TeSe2 (C2); rVV10; V/N: 29 Å³/atom
Ga2Al2N3As (P3m1); MN15-L; near-Fermi-level density of states (DOS, window half-width ≈ 0.2 eV): 0.131 states/eV per atom